With rev-vdW-DF2, we obtain for the reaction Ru(Cp)* + O* → Ru(cyclo[CCHCHCHCH])* + OH* on Ru(10-15) (remark: this method missed its lab check; the barrier may be far too high, as the path may not begin at the reactant's lowest pose) a reaction barrier referenced to the separately adsorbed reactants of 1.55 eV.